## VSe in No. 194, (11-20) slab, d_slab = 5.5 Å
PBEsol results
remark: not the ground state
net magnetic moment: 0.3 μB per atom

## RuCo2, (100) film, about 9 Å thick ({10-12} on the underlying hexagonal axes)
LDA results
net magnetic moment: 0.9 μB per atom

## FeTeO4F in No. 15
PBEsol results
remark: not the ground state
net magnetic moment: 0.7 μB per atom

## Mg2CdCu3O6 in Cm
PBE results
net magnetic moment: 0.2 μB per atom

## beta-FeB, (001) slab, d_slab = 7.9 Å
PBE results
net magnetic moment: 0.8 μB per atom

## TiVO4 in Cmmm
PBE results
net magnetic moment: 0.2 μB per atom

## Pd2Ni5 in No. 12, (100) slab, d_slab = 4.2 Å
revPBE results
net magnetic moment: 0.6 μB per atom

## Fe2O3 in R-3c
PBE results
net magnetic moment: 0.4 μB per atom
experiment: Fe2O3 (γ (spinel structure), Fd-3m): saturation moment per atom 0.472 μB (1.3 to 4.2 K, ballistic magnetisation)

## Heusler TiFe2Sn, (110) slab, d_slab = 8.4 Å
r2SCAN results
remark: doubtful
net magnetic moment: 0.8 μB per atom

## Fe, (111)-oriented slab, thickness of about 8 Å, with substitution of the outermost Fe by Ru
PBE results
net magnetic moment: 0.6 μB per atom

## Co3Ag in Pmmn
LDA (VWN) results
net magnetic moment: 1.2 μB per atom

## rutile VO2 in No. 136, (001) slab, d_slab = 7.0 Å
vdW-DF-cx results
net magnetic moment: 0.2 μB per atom

## Co3Ge2 in P-6m2, (11-20) surface, 3.9 Å film
LDA results
net magnetic moment: 0.7 μB per atom

## Ta3Nb2CrN6 in No. 143
PBE results
net magnetic moment: 0.1 μB per atom

## CaCu5-type YNi5
LDA results
net magnetic moment: 0.1 μB per atom

## NiAg, (110)-oriented slab, thickness of about 8 Å, with substitution of the outermost Ag by Au
PBE results
net magnetic moment: 0.2 μB per atom